tetragonal MgPt2Al (P4/mmm, tetragonal) by r2SCAN → volume 14.9 Å^3/atom
rhombohedral LiTiPb2O6 (R3, rhombohedral), under uniaxial strain of -1.5% in the [1-100] direction by PBEsol → volume 12.5 Å^3/atom
trigonal PbGe8Si3 (P3m1, trigonal) by r2SCAN → volume 23.4 Å^3/atom
C20H17N3O3 (P1) by LDA (remark: doubtful) → conduction-band effective mass 4.59 m_e
rhombohedral LaCsSeTe (R3m, rhombohedral) by BLYP (remark: without LO-TO splitting) → ω_max(Γ) 138 cm⁻¹
hexagonal BTe3O3F15 (P63/m, hexagonal), (0001) biaxial strain, ε = +3% by TPSSh → computed energy gap 5.77 eV
monoclinic In3GaPSb3 (Pm, monoclinic) by HSE06 → computed minimum direct energy gap 0.300 eV
rhombohedral LiVPb2O6 (R3, rhombohedral) by r2SCAN (remark: doubtful: two programs disagree under PBEsol) → c-axis length 14.77 angstrom
rhombohedral MgCo2BiO6 (R3, rhombohedral), under an applied pressure of 12 GPa by PBEsol → near-Fermi-level density of states (DOS, window half-width ≈ 0.2 eV) 0.375 states/eV per atom
LiTaIrAl (F-43m) by MS2 → ΔEf -0.63 eV atom⁻¹
tetragonal Mg3TaAu4 (P4/mmm, tetragonal), at the lattice parameters of Mg3HfAu4 by HSE06 → computed energy gap 0.00 eV
rhombohedral AsAt3 (R-3, rhombohedral) by HSE06+D3(BJ) → ΔEf -0.39 eV atom⁻¹